DFT results

LAK on r2SCAN geometries run on amorphous phase of In-Ga-Zn-O with 5:1:6 cation stoichiometry, In atom (bonded to 6 O; to 5 O without the defect; 3.67 Å from the defect) at interstitial H (charge -1; as H on metal; nearest metals In at 1.9 Å, In at 2.0 Å, In at 2.2 Å, Zn at 2.9 Å and In at 3.5 Å) (remark: such values missed their lab check, which had only other elements; a learned potential made the glass; usually not the lowest form at this charge; includes a lasting rearrangement of the glass) finished: ¹¹⁵In NMR quadrupolar coupling parameter C_Q = -127 MHz
DFT-r2SCAN run on non-crystalline InGaZnO4, O atom (bonded to 1 Ga and 2 Zn; 3.93 Å from the defect) at interstitial H (charge +1; as a hydroxyl; nearest metals Zn at 2.3 Å, Zn at 2.3 Å, Zn at 2.5 Å, In at 2.6 Å and Ga at 2.9 Å) (remark: such values missed their lab check; a learned potential made the glass; the sign means little, as η is near 1) finished: nuclear quadrupole coupling constant C_Q of ¹⁷O = 3.03 MHz, EFG tensor asymmetry = 0.95
rev-vdW-DF2 run on Langmuir–Hinshelwood step WCl5* + AlH3Cl* → WHCl5* + AlH2Cl* on W(110) (remark: this method puts whole depositions too far uphill; a pose with a barely broken bond is lower) finished: ΔEr (each adsorbed species calculated separately) = 1.06 eV
DFT-r2SCAN run on Ti [P63/mmc], N trapped at a vacancy, nitrogen with 6 Ti in its first coordination shell (remark: not checked against measurements; a site further from the vacancy may bind it more) finished: interstitial N–vacancy binding energy without zero-point correction (positive = attractive) = -0.13 eV, vacancy trapping energy of interstitial nitrogen with zero-point correction (positive when trapping is favorable) = -0.13 eV
HSE06 on r2SCAN geometries run on amorphous phase of In-Ga-Zn-O with 1:3:2 cation stoichiometry, Ga atom (bonded to 6 O; to 4 O without the defect; 3.80 Å from the defect) at interstitial H (charge -1; as H on metal; nearest metals In at 1.7 Å, Zn at 1.9 Å, Ga at 2.3 Å, Ga at 2.9 Å and In at 3.3 Å) (remark: such values missed their lab check; a learned potential made the glass; usually not the lowest form at this charge) finished: C_Q(⁷¹Ga) = 26.7 MHz
RPBE on r2SCAN+rVV10 geometries run on single Ni atom on free-standing monolayer 1H-MoTe2 with one Te of the top layer substituted by O (remark: not checked against measurements) finished: crossing barrier from the upper face to the lower face, with the landed adatom as initial state = 0.51 eV, penetration barrier from below, relative to the landing site = 0.78 eV
RPBE on r2SCAN geometries run on TaN [P-6m2], interstitial W (remark: not checked against measurements) finished: impurity formation energy of W with μ_W = E_bulk(W) = 13.49 eV
PBEsol ΔSCF on r2SCAN+rVV10 geometries run on O-precovered Ru(0001) (0.25 ML, hcp sites, 2×2), S atom (in SH; bonded to H, and to 3 Ru of the surface) of the adsorbed product of the step H2S → SH* + H* (H2S dissociates at a bond to H), adsorption density 0.99 nm⁻² (remark: not checked against measurements; the product may have lower forms) finished: sulfur 2p3/2 core-electron binding energy shift (ΔCEBE) from S bonded to 2 H in gaseous H2S, after addition of the work function of the surface without adsorbate = -2.31 eV
DFT-r2SCAN run on zincblende AlAs, Si atom occupying an Al lattice site neighboring an O atom occupying an As lattice site, charge +1, C3v symmetry, atom: the defect's O, with 3 Al as neighbours finished: single-atom spring constant k_max along the stiffest direction with all other atoms clamped = 11.0 eV/Å², second-largest eigenvalue of the single-atom Hessian (all other atoms frozen) = 11.0 eV/Å², smallest eigenvalue of the on-site force-constant matrix with all other atoms held fixed = 5.63 eV/Å²
ωB97X-D3(BJ) run on gas-phase abstraction from RhCl3 by SiCl3 to form RhCl2 and SiCl4 (remark: a ground state's spin is unsure) finished: entropy of activation at 298 K with respect to the free reactants (doublet channel, 1 bar standard state) = -169.4 J/(mol K), change in zero-point energy on going from the free reactants to the doublet transition state = 1.2 kJ mol⁻¹
DFT-HSE06 run on near-interface Sn_Ga plus H in an a-Al2O3/a-InGaZnO4 stack, 6.9 Å into the a-InGaZnO4 from interface 1 (remark: one site in one model; includes a wider rearrangement of the stack; not checked against measurements) finished: H binding energy with EF at the valence band edge of a-InGaZnO4 (free-atom reference, positive = bound) = 5.83 eV, Eb(H) at EF = midgap of a-InGaZnO4 (vs. free H atom, Eb > 0 means bound) = 4.52 eV, energy required to remove the H atom to a free atom, with the Fermi level at the CBM of amorphous InGaZnO4 = 3.21 eV
r2SCAN+rVV10 with HSE06 band edges run on wurtzite CdSe, Sb atom occupying a Se lattice site (remark: spin-orbit coupling matters here, and is left out; a charge may not be stable; may be too deep; this method missed its lab check) finished: trap level Et − Ev (3+/+) = 0.11 eV, trap depth Ec − Et (3+/+) = 1.48 eV
rev-vdW-DF2 run on one Rh-for-Al substitution 2.3 Å deep in θ-CuAl2(001) with Al termination finished: Rh height above the topmost atoms of the clean surface = -2.54 angstrom, Rh offset from the lattice site = 0.42 angstrom, minimum Rh–Al interatomic distance = 2.45 angstrom, minimum Rh–Cu interatomic distance = 2.66 angstrom, AIM atomic charge q_Rh = -1.67 e, maximum host-atom displacement = 0.45 angstrom
PBE0-D3(BJ) run on the gas-phase reaction Mn(acac)2 + H2O → Mn(OH)(acac) + Hacac, acac: acetylacetonato (remark: not checked against measurements) finished: enthalpy of reaction at 298 K = 102.2 kJ mol⁻¹, entropy of reaction at 298 K and 1 bar = 57 J/(mol K)
r2SCAN+rVV10 run on gaseous pentaethoxotantalum (Ta(OEt)5), C atom (bonded to 2 H, O and C; one of 5 alike), isolated molecule finished: C–H bond length = 1.10 angstrom, C–O bond length = 1.40 angstrom, bond distance R(C–C) = 1.52 angstrom
PBE0-D3(BJ)/SMD//B3LYP-D4 run on HF2⁻-mediated Si–O bond scission in the SiO2 model cluster Si(OSiH3)(OH)F-OSiH3 in water, 3 additional explicit water molecules, 1 M etchant, associative mechanism (remark: this method missed its lab check) finished: free energy of the pre-reaction complex with respect to the isolated reactants at 25 °C = 16.2 kJ mol⁻¹, first transition-state Gibbs energy referenced to infinitely separated reactants (silicon–fluorine bond formation and 2 hydrogen transfers, 25 °C) = 39.2 kJ mol⁻¹, G_rel of the intermediate (adduct, 25 °C, separated reactants as reference) = 16.2 kJ mol⁻¹, relative Gibbs energy of TS2 (Si-O cleavage and H transfer, 25 °C, separated reactants = 0) = 50.1 kJ mol⁻¹, relative free energy of the product complex (PC) at 25 °C, with the sum of the isolated reactants set to zero = 7.5 kJ mol⁻¹
PBEsol on r2SCAN+rVV10 geometries run on slab model of the orthorhombic Pca21 HfO2 (111) surface (free-standing, 2 cation layers), polar axis: c, adsorbed H2O: 4 per face, cell area: 45 Å² (remark: not checked against measurements; some molecules are loosely bound and turn easily; sensitive to the arrangement of H) finished: vacuum level (VL) offset of the +P face with respect to the −P face = -0.30 eV
r2SCAN-D4//ωB97X-D3(BJ) run on dissociative attachment (e + TaF → Ta + F⁻, gas phase) (remark: not checked against measurements; includes a large, rough spin-orbit shift; an atom's spin-orbit lowering may be too small) finished: thermochemical onset at 0 K = 2.73 eV
r2SCAN + T-matrix and Boltzmann transport run on 4H-SiC [P63mc], Ni on C's site, 4H polytype, quasi-cubic (k) C site, neutral, 1e20 defects/cm³ (remark: this method missed its lab check) finished: mean defect-induced phonon scattering rate at 2 THz = 2.9 ns⁻¹, mean defect-induced phonon scattering rate at 3 THz = 27 ns⁻¹, mean defect-induced phonon scattering rate at 4 THz = 400 ns⁻¹, mean defect-induced phonon scattering rate at 6 THz = 290 ns⁻¹, mean defect-induced phonon scattering rate at 8 THz = 170 ns⁻¹, mean defect-induced phonon scattering rate at 12 THz = 150 ns⁻¹
ωB97M-V with measured sublimation enthalpies and rev-vdW-DF2's formation energy of the solid run on reaction Ni(iPr-amd)2(g) + 2 SiH4(g) → NiSi2(s) + 2 CH3CH(CH3)NC(CH3)NC(CH3)CH3(g) + 5 H2(g), iPr-amd: N,N'-diisopropylacetamidinate (remark: this method missed its lab check) finished: 298 K reaction enthalpy = -0.77 eV
HSE06 ΔSCF on r2SCAN+rVV10 geometries run on gaseous methylgallium (GaMe), Ga atom (bonded to C), free gas-phase molecule (remark: its lab check passed, but lacked some of these elements; its calibration, in a metal, may not carry over) finished: vacuum-referenced Ga 2p3/2 core-level binding energy calibrated against one experimental peak = 1124.32 eV
r2SCAN with semicore states run on amorphous phase of In-Ga-Zn-O with 4:2:3 cation stoichiometry, In atom (bonded to 5 O at 2.03 to 2.31 Å), melt-quench model no. 4, without defects (remark: such values missed their lab check, which had only other elements; a learned potential made the glass) finished: ¹¹⁵In NMR quadrupolar coupling parameter C_Q = 247 MHz
PBEsol on r2SCAN+rVV10 geometries run on a free-standing (110) film of 8 cation layers cut from cubic (fluorite, Fm-3m) CeO2, with 2 × (O replaced by NH) on each face per 42 Å² cell (remark: not checked against measurements) finished: surface energy (mean of both faces, relative to the crystal and free NH3 and H2O at 0 K) = 2.10 J/m^2, energy relative to the bulk cubic (fluorite, Fm-3m) phase and free NH3 and H2O at 0 K = 681.7 meV per cation, total-energy change per substitution of NH for O on the bare film, with uptake of NH3 and release of H2O (negative when energetically favoured) = 1.227 eV
LAK on r2SCAN geometries run on non-crystalline In2O3, In atom (bonded to 6 O at 2.10 to 2.59 Å), melt-quench model no. 3, without defects (remark: such values missed their lab check, which had only other elements; a learned potential made the glass) finished: ¹¹⁵In NMR quadrupolar coupling parameter C_Q = -257 MHz
DFT-r2SCAN run on amorphous phase of In-Ga-Zn-O with 2:2:1 cation stoichiometry, H atom (neighbours In at 1.75 Å (which has 4 O); nearest O at 2.45 and 2.70 Å) at interstitial H (charge -1; as H on metal; nearest metals In at 1.7 Å, Ga at 2.5 Å, Ga at 2.6 Å, Zn at 3.2 Å and Ga at 3.3 Å) (remark: such values missed their lab check, which had only other elements; a learned potential made the glass; usually not the lowest form at this charge; includes a lasting rearrangement of the glass) finished: ²H NMR quadrupolar coupling parameter C_Q = 0.061 MHz, EFG tensor asymmetry = 0.10
ωB97M-V/SMD//B3LYP-D4 run on second transition state for Ge–Si bond breaking in SiGe etching by liquid water (cluster model GeH2(SiH3)-SiH3), 3 further explicit waters, in pure water, direct path with no adduct; at this point: 2 H transfers finished: central Ge atomic charge (IAO) = 0.64 e, q_IAO(leaving Si) = -0.10 e
ωB97M-V//r2SCAN+rVV10 run on MgF2(110), reaction Mg* + 2 F* → Mg vacancy + MgF2(g) at a top Mg atom (originally bonded to 5 F), 1.58 nm² supercell (remark: not checked against measurements) finished: energy required for desorption of the etch product = 5.95 eV
harmonic transition-state theory on optB88-vdW//rev-vdW-DF2 run on loss of one H atom from adsorbed NH3 to the Ni(111) surface, leaving NH2* and H* (remark: the same calculation in rev-vdW-DF2 missed its lab check on barriers) finished: lg(k_fwd/s⁻¹) at 200 °C = -0.2, lg(k_fwd/s⁻¹) at 300 °C = 2.0, lg(k_fwd/s⁻¹) at 400 °C = 3.5, log10(k_rev/s⁻¹) at 300 °C, per site at unit coverages = 2.6, log10 γ at 300 °C, γ = reaction probability per gas-surface collision = -5.3
HSE06 ΔSCF on r2SCAN+rVV10 geometries run on hydroxylated α-cristobalite SiO2(101) (single silanols, 4.9 OH/nm²), W atom (in C10H24N3W; bonded to 3 N, and to O of the surface) of the adsorbed product of the step O-H* + W(NtBu)2(NMe2)2 → O-W(NtBu)2(NMe2)* + HNMe2, adsorption density 0.61 nm⁻² (remark: not checked against measurements; the product may have lower forms; less sure for a transition metal in a compound) finished: core-level W 4f7/2 binding-energy shift (relative to W bonded to 4 N in gaseous W(NtBu)2(NMe2)2) = 0.91 eV
LC-ωPBE-D3(BJ)/SMD//B3LYP-D4 run on aqueous cleavage of the Si-C bond of Si(CH2SiH3)(OH)2-CH2SiH3 (a cluster model of SiC or SiCO) by water (helped by H2PO4⁻), dissociative reaction path, 1 M etchant, 3 added explicit waters (remark: this method missed its lab check) finished: free energy of the pre-reaction complex with respect to the isolated reactants at 25 °C = 9.5 kJ mol⁻¹, Gibbs energy of the first transition state relative to the separated reactants (Si-C breaks and 2 H transfers, 25 °C) = 150.8 kJ/mol, Gibbs free energy of the intermediate (bond cleaved, nothing in its place) relative to the separated reactants at 25 °C = 114.8 kJ mol⁻¹, relative free energy of the product complex (PC) at 25 °C, with the sum of the isolated reactants set to zero = -72.0 kJ mol⁻¹
scalar-relativistic r2SCAN run on free pair of neutral oxygen and tin atoms, lowest unrestricted SCF solution located finished: ⟨S**2⟩ at r = 1.1 Å = 0.00, ⟨S**2⟩ at r = 1.2 Å = 0.00, ⟨S**2⟩ at r = 1.3 Å = 0.00, ⟨S**2⟩ at r = 1.4 Å = 0.00, ⟨S**2⟩ at r = 1.5 Å = 0.00, ⟨S**2⟩ at r = 1.6 Å = 0.00
RPBE on rescaled rev-vdW-DF2 geometries run on Hf in place of one Co atom 0.7 Å below the Si-terminated CoSi2(111) surface (remark: the same calculation in rev-vdW-DF2 missed its lab check on pure metals; the thin clean slab is slightly more stable with its upper planes slid) finished: reaction energy for substituting Hf for Co, consuming solid Hf and forming ferromagnetic solid Co = 0.98 eV